DFT results

PET-MAD-S 1.6 (machine-learned potential) gives HfMoN (P4/nmm, tetragonal) a shear modulus (VRH average) of 154.9 GPa, a VRH-averaged elastic modulus E of 381.2 GPa, an elastic modulus C11 of 432.4 GPa, an elastic modulus C12 of 155.3 GPa, an elastic modulus C13 of 133.9 GPa and an elastic modulus C33 of 411.2 GPa. PET-MAD-S 1.6 (machine-learned potential) gives Ag₂HfZn₃ (P4/mmm, tetragonal) (remark: doubtful: it relaxed to a cell whose proportions differ from the given one's by over 8%) a shear modulus (VRH average) of 32.37 GPa, a VRH-averaged elastic modulus E of 87.51 GPa, an elastic modulus C11 of 119.3 GPa, an elastic modulus C12 of 92.67 GPa, an elastic modulus C13 of 89.98 GPa and an elastic modulus C33 of 104.8 GPa.